LDA run on In3Ga2AlAs6 (Pmm2), neutral Ga vacancy, 24-atom cell, from the pure elements (remark: doubtful: it includes the strain energy of another functional's geometry) finished: formation energy = 3.38 eV
r²SCAN run on Co3Pd (Pm-3m), (111) surface, 4.1 Å film finished: mean nearest-neighbour distance = 2.430 Å, film thickness (nucleus to nucleus) = 2.547 Å, closest atom–atom distance = 2.375 Å
r²SCAN run on Ti3FeS6 (#163), neutral Fe antisite on the Ti site (site 1 of 2), vs. pure elements, 40 atoms/cell finished: formation energy = 2.66 eV
r²SCAN+rVV10 run on HgZnS2 (Pna21), P substituting for S (site 1 of 2), 1 in 16 finished: calculated width of the largest electronic gap close to E_F = 1.009 eV, calculated occupied-unoccupied gap = 0.000 eV
MS2 run on Nb6BiSb (Pm-3) (remark: doubtful: it includes the strain energy of another functional's geometry) finished: ΔE_mix vs. Pm-3n Nb3Bi and Pm-3n Nb3Sb = 3.218 meV/atom
r²SCAN run on ScZrCoSi2 (#12), neutral Zr-site vacancy, periodic cell with 30 atoms finished: average outward relaxation of the first-neighbor shell around the defect = -0.005 Å, largest displacement magnitude among host-lattice atoms = 0.169 Å
r²SCAN run on HfV2O7 (hafnium pyrovanadate) (#205), Ge-for-vanadium substitution, site fraction 1/8 finished: a-axis length = 8.879 Å, mean dopant-site bond length (CN = 4) = 1.734 Å, atomic volume change ΔΩ/Ω_0 = 0.203 %
r²SCAN run on Fe2P2O7 (ferrous pyrophosphate) (#12), (010) surface plane, slab thickness = 11.9 Å (remark: doubtful: the cells may differ in a second way, such as a distortion that only some of them made, so their differences needn't come from the stated change) finished: ionization potential = 4.11 eV
r²SCAN+rVV10 run on Ni2As (#225), (111) surface plane, slab thickness = 9.3 Å finished: E_vac − E_F = 4.91 eV
GGA-PBEsol run on BaAu2GaGe (#119) finished: bulk modulus B = 75 GPa
r²SCAN+SOC run on ordered Hf0.5Ti1.5NbC3 (#12), neutral Ti antisite on the Nb site, vs. pure elements, 36 atoms/cell (remark: doubtful: it includes the strain energy of another functional's geometry) finished: formation energy = -0.57 eV
N12 run on ScInW2O8 (#164) (remark: doubtful: it includes the strain energy of another functional's geometry) finished: ΔH_f = -2.24 eV atom⁻¹